Computed values

r2SCAN predicts that AlTiTaO6 (Pc) has a D_calc of 6.29 g/cm3 and a cohesive energy of 6.90 eV atom⁻¹.